tetragonal IrCa₂H₅ [I4mm, tetragonal] (constrained to the Sr₂IrH₅ lattice) was studied in N12-SX, where its calculated smallest direct gap equals 1.645 eV.
Within HSE06 hybrid DFT, tetragonal Ga₄GeSb₂Te [I4̄2m, tetragonal] is found to have a calculated smallest direct gap of 0.817 eV and a harmonic mean of the directional hole effective masses of 0.101 m_0.
Within GW (G0W0@PBE), trigonal Al₃P₂As [P3m1, trigonal] is found to have a calculated smallest direct gap of 3.142 eV.
orthorhombic barium peroxide [Cmcm, orthorhombic] (uniaxial strain ε = -3.6% along [010]) was studied in HSE06 hybrid DFT, where its calculated smallest direct gap equals 4.476 eV.
monoclinic SbGaSe₂Te [Cm, monoclinic] was studied in HSE06+D3(BJ) (remark: doubtful: it relaxed to a cell whose proportions differ from the given one's by over 8%), where its calculated smallest direct gap equals 0.102 eV.
orthorhombic CN [Pnnm, orthorhombic] (-3% equibiaxial strain in (010)) was studied in r2SCAN meta-GGA, where its calculated smallest direct gap equals 5.351 eV.
orthorhombic Al₃NPAs [Imm2, orthorhombic] (-1% equibiaxial strain in (001)) was studied in HSE06 hybrid DFT, where its calculated smallest direct gap equals 1.062 eV.
Within HSE06 hybrid DFT, orthorhombic zinc metasilicate [Ibam, orthorhombic] is found to have a calculated smallest direct gap of 5.574 eV.